DFT results

1. ordered Fe3Sn0.5Si0.5 (space group P4/mmm), ferromagnetic (100) sheets with alternating magnetization: GGA-PBEsol crystallographic density D_x 8.635 g/cm^3, mean distance to the closest neighbouring atom 2.414 angstrom
2. Au2Ag6P (space group Immm): r²SCAN crystallographic density D_x 11.51 g/cm^3, mean distance to the closest neighbouring atom 2.845 angstrom, lattice parameter a 2.845 angstrom, lattice parameter b 8.636 angstrom, unit-cell parameter c 12.60 angstrom, ⟨d⟩ from the P site to its 12 NNs 2.888 angstrom
3. Pb3Zn3Se5Te (space group P3m1): GGA-PBEsol crystallographic density D_x 6.165 g/cm^3, mean distance to the closest neighbouring atom 2.616 angstrom, lattice parameter a 4.151 angstrom, unit-cell parameter c 24.19 angstrom, ⟨d⟩ from the Pb site to its 4 NNs 2.934 angstrom
4. Al4NSb3 (space group Amm2), at 4 GPa: GGA-PBEsol crystallographic density D_x 4.922 g/cm^3, mean distance to the closest neighbouring atom 2.255 angstrom, ⟨d⟩ from the Sb site to its 4 NNs 2.659 angstrom
5. Co2NiSn (space group P4/mmm): GGA-PBEsol crystallographic density D_x 9.879 g/cm^3, mean distance to the closest neighbouring atom 2.590 angstrom, lattice parameter a 3.662 angstrom, unit-cell parameter c 3.701 angstrom, ⟨d⟩ from the Co site to its 12 NNs 2.599 angstrom
6. La4O4IBr3 (space group I4mm): rev-vdW-DF2 crystallographic density D_x 6.015 g/cm^3, mean distance to the closest neighbouring atom 2.700 angstrom, lattice parameter a 5.833 angstrom, unit-cell parameter c 16.01 angstrom, ⟨d⟩ from the La site to its 4 NNs 2.388 angstrom
7. Mg2HgCdSe4 (space group P3m1): HSE crystallographic density D_x 5.064 g/cm^3, mean distance to the closest neighbouring atom 2.604 angstrom, lattice parameter a 4.294 angstrom, unit-cell parameter c 13.91 angstrom, ⟨d⟩ from the Se site to its 4 NNs 2.624 angstrom
8. CaIrGa6 (space group P4/mmm): r²SCAN crystallographic density D_x 7.231 g/cm^3, mean distance to the closest neighbouring atom 2.598 angstrom, lattice parameter a 4.236 angstrom, unit-cell parameter c 8.329 angstrom, ⟨d⟩ from the Ir site to its 8 NNs 2.540 angstrom
9. LaGaTeSe (space group Pm): HSE crystallographic density D_x 6.349 g/cm^3, mean distance to the closest neighbouring atom 2.778 angstrom, lattice parameter a 4.325 angstrom, lattice parameter b 13.18 angstrom, unit-cell parameter c 6.085 angstrom, interaxial angle β in the conventional cell 110.1 degrees
10. VSn2O6 (space group P42/mnm): r²SCAN (remark: not the ground state) crystallographic density D_x 6.244 g/cm^3, mean distance to the closest neighbouring atom 1.963 angstrom, lattice parameter a 4.655 angstrom, unit-cell parameter c 9.435 angstrom, ⟨d⟩ from the V site to its 6 NNs 1.943 angstrom
11. SnSb3 (space group Pmm2): r²SCAN crystallographic density D_x 6.551 g/cm^3, lattice parameter a 4.325 angstrom, lattice parameter b 6.052 angstrom, unit-cell parameter c 4.687 angstrom, minimum Sn–neighbor distance d_min 2.925 angstrom
12. Sn3Pb3Se2Te4 (space group Cm): r²SCAN+rVV10 crystallographic density D_x 7.280 g/cm^3, mean distance to the closest neighbouring atom 3.084 angstrom, lattice parameter a 23.15 angstrom, lattice parameter b 4.458 angstrom, unit-cell parameter c 7.719 angstrom, interaxial angle β in the conventional cell 109.5 degrees